DFT results

HSE06 run on InGaZnO4 (P2/m), Al on Ga's site next to Si on Ga's site, an ordered alloy finished: binding energy (positive if they attract) (Al_Ga(0) + Si_Ga(+1) → Al_Ga–Si_Ga(+1)) = 0.04 eV
HSE06 run on ferroelectric orthorhombic HfO2, nearest-neighbor Sr_Hf–Al_Hf pair (remark: the host may rearrange around Al_Hf–Sr_Hf(0)) finished: binding energy (positive if they attract) (between neutral defects) = 1.26 eV
HSE06 run on baddeleyite (ZrO2), nearest-neighbor Ti_Zr–Ge_Zr pair finished: binding energy (positive if they attract) (Ge_Zr(+1) + Ti_Zr(0) → Ge_Zr–Ti_Zr(+1)) = 0.36 eV, binding energy (positive if they attract) (Ge_Zr(0) + Ti_Zr(0) → Ge_Zr–Ti_Zr(0)) = 0.22 eV, binding energy (positive if they attract) (Ge_Zr(-2) + Ti_Zr(0) → Ge_Zr–Ti_Zr(-2)) = 0.22 eV, binding energy (positive if they attract) (Ge_Zr(-2) + Ti_Zr(-1) → Ge_Zr–Ti_Zr(-3)) = -0.14 eV
HSE06 run on wurtzite GaN (P63mc, hexagonal), nearest-neighbor Li_i–P_N pair finished: binding energy (positive if they attract) (P_N(0) + Li_i(+1) → P_N–Li_i(+1)) = 0.25 eV